First-principles data

r²SCAN gives Ga-site Mg in the core of the 90° Ga-core Shockley partial in gallium(III) arsenide (GaAs) (F-43m) (Burgers vector 1/6⟨112⟩, line along ⟨110⟩, glide plane (111), core structure: glide set, with the double-period reconstruction, one defect per 16.0 Å of line) (remark: not checked against measurements; includes the potential of a charged line, which depends on the cell) a Fermi level above the bulk VBM at which the defect at the core changes between charge states +1 and -1 of 0.48 eV.
r²SCAN predicts that W interstitial at the 90° Shockley partial dislocation in elemental silicon (Si) (Fd-3m) (Burgers vector 1/6⟨112⟩, line along ⟨110⟩, glide plane (111), core structure: glide set, with the double-period reconstruction, one defect per 15.4 Å of line) (remark: not checked against measurements) has a Fermi level above the bulk VBM at which the defect at the core changes between charge states +1 and 0 of 0.11 eV and a (+1/0) transition level above the bulk valence band maximum for the defect in bulk material of 0.12 eV.
HSE06 on r²SCAN geometries predicts that the Si vacancy at the Si core of the basal 30° Shockley partial in SiC (P63mc) (4H polytype, Burgers vector 1/3⟨1-100⟩, line along ⟨11-20⟩, glide plane (0001), core structure: glide set, with its core atoms paired along the line, one defect per 12.3 Å of line) (remark: not checked against measurements; a neighbour fills the vacancy at the core or in the bulk) has a (+1/-1) transition level above the bulk valence band maximum for the defect in bulk material of 2.05 eV, a (-1/-2) transition level above the bulk valence band maximum for the defect in bulk material of 2.41 eV and a (-2/-3) transition level above the bulk valence band maximum for the defect in bulk material of 2.68 eV.